Calculated properties

rSCAN run on ZrTe₂, freestanding sheet, in-plane εxx = εyy = +1.5% finished: WF = 5.00 eV
MS2 run on TaSe₂, freestanding sheet finished: WF = 5.55 eV